Calculations on an O atom (neighbours In at 2.11 Å (which has 5 O), In at 2.14 Å (5 O), In at 2.25 Å (5 O), In at 2.55 Å (5 O); 2.35 Å from the defect) at an O vacancy (charge +2; the missing O was bonded to 3 In; nearest metals In at 2.2 Å, In at 2.3 Å, In at 2.4 Å, Ga at 3.6 Å and Ga at 3.8 Å) in amorphous In-Ga-O with In:Ga = 3:1 with HSE06 on r2SCAN geometries (remark: such values missed their lab check; a learned potential made the glass; includes a lasting rearrangement of the glass) yield a quadrupole coupling C_Q of ¹⁷O of 4.50 MHz and a field-gradient asymmetry η of 0.60.

Calculations on B on Al's site next to Zr on Al's site in wurtzite AlN (space group P63mc) (charge 0, spin 1/2, about C1 symmetry, nucleus: B with 4 N at 1.59 to 1.72 Å, part of the defect, 3.15 Å from the atom with the most spin) with PBEsol on HSE06 geometries yield an isotropic ¹¹B hyperfine coupling a of 36.7 MHz, an axial ¹¹B hyperfine coupling b (A∥ = a + 2b) of 1.82 MHz, a quadrupole coupling eQVzz/h of ¹¹B of 0.51 MHz and a net spin on the atom (in its Voronoi cell) of 0.020 electrons.

Calculations on Cr on Si's site in Si2N2O (space group Cmc21) (charge +1, spin 1/2, about C1 symmetry, nucleus: Si with 1 O at 1.61 Å and 3 N at 1.71 to 1.76 Å, 2.97 Å from the atom with the most spin) with DFT-HSE06 yield a net spin on the atom (in its Voronoi cell) of 0.004 electrons, a net s spin on the atom (in its PAW sphere) of 0.002 electrons and a net p spin on the atom (in its PAW sphere) of 0.003 electrons.

Calculations on Ta located at the Σ5 (001) twist grain boundary of fcc Ir (segregation site: most open Ir, boundary area per solute atom = 0.74 nm²) with DFT-r2SCAN (remark: this method missed its lab check) yield a segregation energy from a substitutional site in bulk Ir (negative if bound) of -0.09 eV.

Calculations on IrCl(CO)3* on Si-terminated IrSi(011) (b < a < c) at a preadsorbed Cl coverage of 7.6 nm⁻² (surface cell area 1.57 nm²) with r2SCAN+rVV10//rev-vdW-DF2 (remark: the same calculation in rev-vdW-DF2 missed its lab check on clean surfaces; a bond is so stretched that an adsorbate may be little more than its pieces; the layer rearranges into a higher form than its reference, and a lower one may exist; an adsorbed state may be short-lived; it may split as it lands) yield an adsorption energy (negative if bound) of -1.00 eV and a change in adsorption energy from the clean surface (positive if weaker) of 2.44 eV.

Calculations on Nb_Si in Si with DD-RSH-CAM yield a relaxation energy (hole capture at charge -1) of 0.12 eV, a mean phonon energy (hole capture at charge -1) of 39 meV, a lower bound on the Huang Rhys factor (hole capture at charge -1) of 3.1, a classical barrier to nonradiative capture (hole capture at charge -1) of 0.58 eV and an emission peak if radiative (hole capture at charge -1) of 0.52 eV.

Calculations on Nb on Al's site in V2AlC (space group P63/mmc) with optB86b-vdW on r2SCAN geometries (remark: not checked against measurements) yield a solution energy (against bulk Nb and bulk Al) of 0.98 eV.

Calculations on CH3C overlayer on RuAl(110) with both Al and Ru exposed (surface cell area 1.01 nm²) with optB88-vdW//rev-vdW-DF2 (remark: not checked against measurements; a forced packing, past saturation) yield a mean formation energy per adsorbate (11.8 per nm², against CH4(g) and H2(g)) of 2.43 eV.

With DFT-HSE06, we obtain for a pair made of substitutional Sc on the Si site and substitutional vanadium on the Si site in 4H-SiC (most stable geometry for each charge state) (remark: its two charges lie on unlike sites or axes; a charge isn't stable at this strain; not checked against measurements) a transition level above the valence band top at +2% biaxial strain in the (001) plane (+1/0) of -0.097 eV.

Calculations on gaseous PtOF2 (name: difluorooxoplatinum) with G0W0@ωB97X-D3(BJ)//ωB97X-D3(BJ) (remark: not checked against measurements) yield a binding energy of occupied level 7 (counted from the highest, with levels of like energy grouped) of 14.5 eV, a binding energy of occupied level 8 (counted from the highest, with levels of like energy grouped) of 14.9 eV, a binding energy of occupied level 9 (counted from the highest, with levels of like energy grouped) of 15.1 eV, a binding energy of occupied level 10 (counted from the highest, with levels of like energy grouped) of 15.4 eV, a binding energy of occupied level 11 (counted from the highest, with levels of like energy grouped) of 16.0 eV and a binding energy of occupied level 12 (counted from the highest, with levels of like energy grouped) of 16.5 eV.

With r2SCAN+rVV10, we obtain for the band of the twist of NH2 bonded to Hf and Si (mixed with the N-N stretch of NH2 bonded to Hf and N; wag of NH2 bonded to Hf and N; the higher in wavenumber of 2 such; 2 modes per cell) at the reacting site after the step N-HfCl3* + N2H4 → N-HfCl2(NHNH2)* + HCl (earlier: HfCl4 binds at N-H and loses Cl as HCl) on β-Si3N4(0001) with 6.0 NH2/nm² and 6.0 NH/nm² (cell area 1.5 nm²) (remark: such values missed their lab check in r2SCAN+rVV10; the product may have lower forms) a harmonic wavenumber of the band's lowest mode of 1032 cm-1, a harmonic wavenumber of the band's highest mode of 1043 cm-1, a harmonic wavenumber (as seen by a field normal to the surface) of 1038 cm-1 and a harmonic wavenumber (as seen by a field parallel to the surface) of 1032 cm-1.

Calculations on cubic InAs (space group F-43m) (shear plane (111), shear direction [11-2], constant isotropic confining pressure 4 GPa, all other stresses relaxed, stress and strain zeroed after pressurization) with RPBE yield a true shear stress (at 21% shear strain) of 2.50 GPa, a true shear stress (at 24.5% shear strain) of 2.64 GPa, a true shear stress (at 28% shear strain) of 2.72 GPa, a true shear stress (at 31.5% shear strain) of 2.73 GPa and a true shear stress (at 35% shear strain) of 2.65 GPa.

With rev-vdW-DF2//r2SCAN+rVV10, we obtain for the etch step *NiI + *I → NiI2(g) (the Ni is an adatom, and takes I from the terrace) on Ni(111) with 1.2 I per nm² on its terrace (0.83 nm² cell) (remark: not checked against measurements; the open-shell product is less sure) an overall barrier (largest rise from any state to a later one, desorption included) of 4.08 eV.

With HSE06 on r2SCAN+rVV10 geometries, we obtain for a free-standing (100) film of 4 cation layers cut from cubic (fluorite, Fm-3m) CeO2 (bare) (remark: this method missed its lab check; the k-mesh can miss a band edge) an ionisation energy (from the bulk band edge, mean of both faces) of 8.25 eV.

Calculations on the F-43m InSb host with cadmium incorporated at 3.12% of the indium lattice positions (4.5×10²⁰ cm⁻³) (periodically repeated neutral impurity, at the pure host's r2SCAN+rVV10 lattice constants, SOC not included) with TASK on r2SCAN geometries (remark: not checked against measurements) yield a shift of the valence band edge on doping (aligned at the host's cores) of 0.064 eV, a spectral weight kept by the valence band edge of 99 %, a share of the valence band edge on Cd of 1.2 %, a shift of the conduction band edge on doping (aligned at the host's cores) of 0.071 eV, a spectral weight kept by the conduction band edge of 98 % and a share of the conduction band edge on Cd of 1.1 %.

With LAK on r2SCAN geometries, we obtain for a Zn atom (bonded to 4 O at 1.93 to 2.02 Å) in amorphous InGaZnO_x (In/Ga/Zn molar ratio 1/2/1) (undefected host, quenched structure no. 6) (remark: such values missed their lab check; a learned potential made the glass) a quadrupole coupling C_Q of ⁶⁷Zn of -13.7 MHz.